Simulation summary

| Crystal | Symmetry | Case | Method | Remark | Result |
|---|---|---|---|---|---|
| Cd2SPo (110) | I-42d, no. 122 | film 8.9 angstroms in thickness | HSEsol | - | E_vac − E_VBM 5.8 eV |
| Zn2MgSe2Te (010) | Cm, no. 8 | film 8.3 angstroms in thickness | DFT-LDA | doubtful: it includes the strain energy of another functional's geometry | surface energy γ 0.5 J m-2 |
| Sn2Ge9Si | Cm, no. 8 | Pb-for-Sn substitution (next to 4 Ge), 1 in every 4 substituted | HISS | - | calculated largest spacing between adjacent energy levels near the Fermi level 0.204 eV; calculated electronic gap between occupied and empty levels 0.204 eV |
| TiCoAl4 | Amm2 | (010) surface, 5.9 Å film | EAM (force field) | - | surface energy γ 1.2 J m-2 |
| AgPt3Mo4 | Cmm2, no. 35 | neutral Ag vacancy, 32-atom supercell | r2SCAN meta-GGA | - | mean density of states in a window of roughly ±0.4 eV centred on EF 0.657 states/eV per atom |
| Ru5V4Zr | P4/mmm, no. 123 | - | r2SCAN meta-GGA | - | a-axis lattice constant 2.977 Å; c 16.04 Å |
| SnCd2SeS3 | P1, no. 1 | - | DFT-LDA | doubtful: it includes the strain energy of another functional's geometry | Cd2SnSe4–Cd2SnS4 mixing energy (I-4 endmembers as reference) 0.843 meV per atom |
| Al3In3P5As | Pmm2, no. 25 | neutral antisite As on the P sublattice (site 4 of 5), relative to the pure elements, supercell of 24 atoms | DFT (PBEsol) | - | ΔEf 0.2 eV |
| CdRaSbF | P4/nmm, no. 129 | neutral antisite Cd on the Sb sublattice, 32-atom supercell | BEEF-vdW | doubtful: the moment doesn't fit the electron count, so bands are partly filled on this k-mesh | total spin magnetic moment of the cell 0.788 Bohr magnetons; maximum atom-resolved spin moment 0.081 Bohr magnetons |
| RuTiHf | Cmcm, no. 63 | - | MACE-MPA-0 (machine-learned potential) | - | isotropic aggregate VS 2.248 km/s; elastic-constant Debye temperature TD 292.9 K |
| ScPdIn5 | P4/mmm | Hf substituting for Sc, 1 in 4 | r2SCAN+SOC | doubtful: it includes the strain energy of another functional's geometry | substitutional energy 1.2 eV |
| PdY2Ge (010) | Amm2, no. 38 | film 5.8 angstroms in thickness | r2SCAN meta-GGA | - | surface energy γ 1.5 J m-2 |
| Ir3Y | C2/m, no. 12 | - | HSE06 hybrid DFT | - | mean density of states in a window of roughly ±0.4 eV centred on EF 0.627 states/eV per atom |
| La3IrPd2Sn3 | P-62m | neutral Pd-on-La antisite, 27-atom cell | r2SCAN-L | - | mean density of states in a window of roughly ±0.4 eV centred on EF 0.534 states/eV per atom |
| CuIr2Nb | - | slab model of the (100) surface, t_film ≈ 8 Å, surface ∥ parent {110}_tet, Pd replacing the outermost Cu | r2SCAN meta-GGA | - | workfunction 4.8 eV |
| BaSi4O9 | P-6c2 | Ir substituting for Si (4-fold site), 1 in 8 | DFT-LDA | - | total spin magnetic moment of the cell 1 Bohr magnetons; maximum atom-resolved spin moment 0.326 Bohr magnetons |